Within r2SCAN on HSE06 geometries, Ga on N's site in wurtzite GaN (P63mc) (charge 0, spin 1, about C3v symmetry, nucleus: Ga with 4 N at 1.95 to 1.96 Å, 3.73 Å from the atom with the most spin, mean of 3 alike) (remark: the isotropic part lacks core polarization; in a test radical the isotropic part was over 25% off the all-electron value) is found to have an isotropic ⁶⁹Ga hyperfine coupling a of -10.4 MHz and an axial ⁶⁹Ga hyperfine coupling b (A∥ = a + 2b) of 0.24 MHz.
Within DD-PBE0 on HSE06 geometries, the tin-vacancy pair (SnIn–VZn) in InGaZnO$_{4}$ (#10) (Ga and Zn ordered in rows, charge 0, spin 1/2, on the In site with 6 O at a mean 2.19 Å, about C1 symmetry, nucleus: Ga with 5 O at 1.86 to 2.17 Å, 1.89 Å from the atom with the most spin) (remark: this charge is never the stable one; the isotropic part lacks core polarization) is found to have an isotropic ⁶⁹Ga hyperfine coupling a of -98.4 MHz and an axial ⁶⁹Ga hyperfine coupling b (A∥ = a + 2b) of -1.02 MHz.
The oxygen-oxygen pair ($\mathrm{O_{i}}$–$\mathrm{O_{i}}$) in monoclinic Ga$_{2}$O$_{3}$ (charge -1, spin 1/2, about Ci symmetry, nucleus: Ga with 6 O at 1.94 to 2.11 Å, 4.26 Å from the atom with the most spin, mean of 2 alike) was studied in r2SCAN on HSE06 geometries (remark: this charge is never the stable one; the isotropic part lacks core polarization; in a test radical the isotropic part was over 25% off the all-electron value), where its isotropic ⁶⁹Ga hyperfine coupling a equals 6.53 MHz and its axial ⁶⁹Ga hyperfine coupling b (A∥ = a + 2b) equals 1.68 MHz.
A vacancy of Ga next to interstitial H in zinc-blende GaAs (F-43m) (charge -1, spin 1/2, about Cs symmetry, nucleus: Ga with 4 As at 2.43 to 2.47 Å, 2.43 Å from the atom with the most spin, mean of 2 alike) was studied in PBEsol on HSE06 geometries (remark: probably depends on the cell's size; the isotropic part lacks core polarization), where its isotropic ⁶⁹Ga hyperfine coupling a equals -13.9 MHz and its axial ⁶⁹Ga hyperfine coupling b (A∥ = a + 2b) equals 1.45 MHz.
A gallium monovacancy (VGa) in 3C-GaP (charge 0, spin 3/2, about Td symmetry, nucleus: Ga with 4 P at 2.36 Å, 5.95 Å from the atom with the most spin, mean of 12 alike) was studied in r2SCAN on HSE06 geometries (remark: the isotropic part lacks core polarization; in a test radical the isotropic part was over 25% off the all-electron value), where its isotropic ⁶⁹Ga hyperfine coupling a equals -0.86 MHz and its axial ⁶⁹Ga hyperfine coupling b (A∥ = a + 2b) equals 0.08 MHz.